Task: estimate the PBEsol on r2SCAN+rVV10 geometries result for a free-standing (011) film of 8 cation layers cut from monoclinic (P21/c) Hf0.5Zr0.5O2 (Hf and Zr in alternate planes, with 1 NH3 taken up on each face per 38 Å² cell) (remark: not checked against measurements).
Answer: γ$_{surf}$ (mean of both faces, relative to the crystal and free NH3 at 0 K) 0.88 J m⁻², relative energy (references: bulk monoclinic P21/c and free NH$_{3}$, 0 K) 258.1 meV per cation and adsorption energy per NH$_{3}$ relative to the bare film (negative if favorable) -1.593 eV

Task: estimate the LDA on r2SCAN+rVV10 geometries result for a free-standing (211) film of 5 cation layers cut from antipolar orthorhombic (Pbca) HfO2 (indexed on a 10.0 × 5.2 × 5.0 Å cell, with 3 HF taken up on each face per 89 Å² cell) (remark: not checked against measurements).
Answer: γ$_{surf}$ (mean of both faces, relative to the crystal and free HF at 0 K) 0.28 J m⁻², relative energy (references: bulk monoclinic P21/c and free HF, 0 K) 107.5 meV per cation, energy of the parent bulk crystal relative to the bulk monoclinic (P21/c) phase 28.9 meV per cation and adsorption energy per HF relative to the bare film (negative if favorable) -2.358 eV